Calculated properties

r²SCAN predicts that orthorhombic Bi2GeO5 in Cmc21 ((100)-plane biaxial strain: +1.5%) has a static relative permittivity of 31.6.
r²SCAN predicts that hexagonal SrAuSi in P-6m2 has a phonon-limited basal-plane resistivity at 300 K of 16.16 μΩ·cm, a c-axis electron-phonon resistivity at 300 K of 94.94 μΩ·cm, a total EPC strength λ of 0.471 and a conduction-electron mean free path at 300 K of 6.790 nm.
PET-OMAD-S (machine-learned potential) predicts that monoclinic MgCdZnO3 in Cm has a lowest q = 0 optical phonon frequency ν_opt (minus sign if imaginary) of 86.55 1/cm, a mean κ_lat (T = 300 K) of 14.88 W/mK and a mean κ_lat of the monoisotopic crystal at T = 300 K of 15.51 W/mK.
MACE-MPA-0 (machine-learned potential) predicts that rhombohedral InAl2CNO in R-3m has a formation energy per atom of -0.92 eV per atom.
PET-OMat-S (machine-learned potential) predicts that TaV2SiC4 in P3m1 (+2% biaxial strain in the (10-10) plane, other dimensions held) has an energy difference ΔE with respect to the unstrained lattice of 12.85 meV/atom and a mean biaxial stress (tension positive) of 8.202 GPa.
r²SCAN+rVV10 predicts that InSnTe in R-3m has an a-axis lattice constant of 4.450 angstrom, a cell length c of 37.62 angstrom, a crystallographic density Dx of 5.577 g/cm³ and an average nearest-neighbor distance ⟨dNN⟩ of 2.812 angstrom.
SOGGA gives orthorhombic TaRuIrAl in Pmmm (lattice fixed to that of TaRuIrCo) an electronic density of states near the Fermi level (within about 0.2 eV) of 0.745 states/eV per atom and an average electron speed at the Fermi level of 4.241 10⁵ m/s.
MS-B86bl predicts that cubic AuGaSn in F-43m has an electronic density of states near the Fermi level (within about 0.2 eV) of 0.315 states/eV per atom and an average electron speed at the Fermi level of 11.03 10⁵ m/s.
GGA-PBEsol predicts that CoWF6 in R-3 has a lowest q = 0 optical phonon frequency ν_opt (minus sign if imaginary) of 88.87 1/cm.
GGA-PBEsol predicts that triclinic ordered BaAl1.5Ga0.5O4 in P1 has an elastic-constant Debye temperature TD of 400.0 K.
PET-OMat-S (machine-learned potential) predicts that Al5P3Sb2 in I-4m2 has a lowest q = 0 optical phonon frequency ν_opt (minus sign if imaginary) of 53.63 1/cm, a mean κ_lat (T = 300 K) of 17.70 W/mK, a lattice contribution to the thermal conductivity normal to the c axis at 300 K of 22.55 W/mK and a mean κ_lat of the monoisotopic crystal at T = 300 K of 17.82 W/mK.
r²SCAN predicts that cubic rubidium hexafluorotantalate (RbTaF6) in Fm-3m (uniaxial strain ∥ [111]: +3%, transverse dimensions constant) has an energy difference ΔE with respect to the unstrained lattice of 1.053 meV/atom and a uniaxial stress (tension positive) of 0.422 GPa.
r²SCAN predicts that HfPtHg in P21/m has an electronic density of states near the Fermi level (within about 0.4 eV) of 0.418 states/eV per atom and a maximum zone-centre vibrational frequency of the computational cell of 151.5 1/cm.
GGA-PBEsol predicts that tetragonal ordered Cs0.5Li0.5GaS2 in I-4 (remark: doubtful) has a hole effective mass (harmonic mean over directions) of 1.030 m0.
r²SCAN predicts that SrZnGa4 in P6/mmm has a V/N of 20.6 A^3/atom.
r²SCAN+rVV10 gives monoclinic Cs2BaZn2Se3S in Cm (remark: doubtful) a hole effective mass (harmonic mean over directions) of 0.914 m0.
r²SCAN predicts that monoclinic ordered Cs0.5K0.5BiO2 in C2 has a calculated band-gap energy of 2.55 eV.
mTASK gives tetragonal ordered BeMg0.5Hg0.5Se2 in I-4 an average electron effective mass of 0.26 m0.
r²SCAN predicts that orthorhombic Sr2Ag in Pnnm (remark: without LO-TO splitting) has a highest-frequency Γ mode without LO–TO splitting of 124 1/cm.
r²SCAN+SOC predicts that orthorhombic BaCaAuAg in Amm2 has a V/N of 30.3 A^3/atom.
r²SCAN+D3(BJ)-ATM gives tetragonal LuScZnIn in I4/mmm a calculated band-gap energy of 0.00 eV.
HSE gives trigonal SrHfNb2O8 in P-3m1 a calculated band-gap energy of 5.85 eV.
HSE gives orthorhombic Ca2GaSi3 in Pmm2 an electronic density of states near the Fermi level (within about 0.2 eV) of 0.342 states/eV per atom.
AM05 predicts that rhombohedral ordered In0.2Ga0.8P0.4As0.6 in R3m ((0001)-plane biaxial strain: +1.2%) has a calculated band-gap energy of 0.54 eV.